HfZr3 in P6/mmm, (11-20) facet by DFT-r2SCAN → surface energy 1.93 J/m²
VSbO5 in C2/c by r2SCANh → volume 14.3 Å³ per atom
Hf18Cu24Si12B in Amm2, non-spin-polarized by DFT-r2SCAN → density 10.35 g/cm³, cohesive energy 5.41 eV/atom, states at Fermi level 0.345 per eV per atom
Sr16Y7Bi8NbO48 in P1 by r2SCANh → volume 14.7 Å³ per atom